First-principles data

We ran r2SCAN+rVV10 on the etch step HCl(g) → Cl (on 1 Zr) + H (on 1 O) (HCl splitting its H-Cl bond, starting over Zr and O) on hydroxylated monoclinic ZrO2(-111), with 4.5 bridging OH per nm² (1.33 nm² surface cell) (remark: charges from the smooth valence density) and found that its Bader charge summed over all atoms from the incoming gas in the adsorbed-product configuration is -0.11 e. When the etch step (*O)2Si(OH)2 + H2O(g) → (*O)Si(OH)3 + *OH (H2O breaking the Si-O back bond, with a neighbouring group of the surface as the proton's relay) on low-quartz SiO2 (0001) surface covered with geminal silanols at 9.7 OH groups per nm² (1.44 nm² surface cell) is calculated with r2SCAN+rVV10 (remark: charges from the smooth valence density), the total QTAIM charge of the gas-derived atoms at the transition state is -0.04 e and the Bader charge summed over all atoms from the incoming gas in the adsorbed-product configuration is -0.07 e. When the etch step (*N)2(*NH)SnF + H2O(g) → (*N)2SnF(OH)···*NH2 (H2O adding across the Sn-N back bond (to *NH); Sn in place of the reacting Si atom) on β-phase Si3N4 (0001) surface functionalized with NH2 at 6.0 groups/nm² and NH at 6.0 groups/nm² (1.50 nm² surface cell) is calculated with r2SCAN+rVV10 (remark: charges from the smooth valence density), the total QTAIM charge of the gas-derived atoms at the transition state is -0.06 e and the Bader charge summed over all atoms from the incoming gas in the adsorbed-product configuration is -0.14 e.